First-principles data

crystal  space group  method  formation enthalpy [eV per atom]
As₃PS₁₂Zr₂  Pm, monoclinic  PET-MAD-S 1.6 (machine-learned potential)  -0.7